First-principles data

Task: estimate the PET-OMat-S (machine-learned potential) result for tetragonal U2RhMg8 (P4/mmm).
Answer: VRH shear modulus G 24.30 GPa, Young's modulus E in the Hill approximation 61.37 GPa, elastic stiffness coefficient c11 60.80 GPa, elastic stiffness coefficient c12 34.67 GPa, elastic stiffness coefficient c13 33.65 GPa and elastic stiffness coefficient c33 62.81 GPa

Task: estimate the DFT (r2SCAN) result for Y8Te3 (C2/m) (+2% biaxial strain in the (100) plane, other dimensions held).
Answer: DOS within ~0.4 eV of E_F 0.975 states/eV per atom, strain energy 9.562 meV per atom and mean in-plane stress σ_∥ (positive = tensile) 2.394 GPa

Task: estimate the DFT-LDA result for PbCdSn2TeSe3 (C2) (remark: doubtful: it includes the strain energy of another functional's geometry).
Answer: formation energy -0.42 eV atom⁻¹

Q: What does MS-PBEl give for rhombohedral CdGaPTe (R3m)?
A: The average volume per atom is 27.1 Å³/atom.

Task: estimate the DFT (r2SCAN) result for orthorhombic Pb2SnS3 (Pmmn).
Answer: formation energy -0.58 eV atom⁻¹

Task: estimate the DFT (PBEsol) result for CoPd5 (P-6m2) (+1.6% biaxial strain in the (0001) plane).
Answer: lattice parameter a 2.756 Å, c 13.02 Å, calculated density 11.46 g/cm^3, mean nearest-neighbor separation 2.652 Å, shortest Co–X distance (X in the first shell) 2.548 Å and first-shell Co bond distance (max.) 2.756 Å

Q: What does hybrid DFT (HSE06) give for monoclinic Pt3NiGe4 (Pm)?
A: The formation energy is -0.53 eV atom⁻¹.

Task: estimate the MACE-MPA-0 (machine-learned potential) result for tetragonal CoCu3In4 (P4/mmm) (remark: doubtful: it relaxed to a cell whose proportions differ from the given one's by over 8%).
Answer: minimum optical phonon frequency ω_min at the Γ point (imaginary modes negative) 38.42 cm^-1

Q: What does DFT (r2SCAN) give for rhombohedral Y3Ni3Cd2N2 (R-3m) (in the Y3Ni3Zn2N2 lattice)?
A: The DOS within ~0.4 eV of E_F is 0.410 states/eV per atom.

Task: estimate the hybrid DFT (HSE06) result for monoclinic AuCuO (P21/m) (under biaxial strain of +1% in the (100) plane, other dimensions fixed).
Answer: calculated direct gap E_g,dir 1.452 eV

Q: What does DFT (PBEsol) give for tetragonal Mg3Hg2S4Se (I-4m2)?
A: The electron effective mass m* is 0.14 mₑ.

Q: What does DFT (r2SCAN) give for hexagonal VAlO3 (P63/mmc) (uudd state)?
A: The calculated energy gap is 0.54 eV.

Task: estimate the MACE-MPA-0 (machine-learned potential) result for normal spinel MgAl2O4 ((110) in-plane biaxial strain of -1.5%).
Answer: strain energy 5.348 meV per atom and mean in-plane stress σ_∥ (positive = tensile) -5.953 GPa

Q: What does DFT (PBEsol) give for orthorhombic Mg4GaPb (Imma)?
A: The average volume per atom is 24.4 Å³/atom.

Q: What does MACE-MPA-0 (machine-learned potential) give for trigonal TaNb2CN2 (P-3m1)?
A: The elastic stiffness coefficient c44 is 133.2 GPa, the isotropic Poisson ratio (VRH) is 0.382, the longitudinal wave velocity of the polycrystalline aggregate is 6.674 km/s, the polycrystalline transverse sound velocity is 2.921 km/s and the Debye temperature from elastic wave velocities is 440.0 K.

Q: What does GFN1-xTB (tight binding) give for Bi2Se2Te (R3m) (+1% biaxial strain in the (0001) plane)?
A: The strain energy is 1.042 meV per atom and the mean in-plane stress σ_∥ (positive = tensile) is 0.620 GPa.